Calculated properties

When a neutral vacant W site (Va_W) (next to 2 Ti and 6 W) in cubic TiW7 in Im-3m (32 atoms per supercell) is calculated with optB88-vdW, the density of states within about 0.4 eV of the Fermi energy is 0.599 states/eV per atom.

We ran r²SCAN+D3(BJ)-ATM on VZn7 in Fm-3m (remark: doubtful: a missing or small moment may come from starting with too little spin, or none) and found that its density of states within about 0.4 eV of the Fermi energy is 0.357 states/eV per atom.

We ran DFT (PBEsol) on Zn-site Cd (Cd_Zn) (14-fold site) in tetragonal NbCu2Zn3 in P4/mmm (sublattice concentration 1/12) and found that its density of states within about 0.4 eV of the Fermi energy is 0.357 states/eV per atom.

We ran DFT (PBEsol) on a neutral vacant Sr site (Va_Sr) (20-fold site) in monoclinic Sr3Pd8Au in C2/m (36 atoms per supercell) and found that its density of states within about 0.4 eV of the Fermi energy is 0.682 states/eV per atom.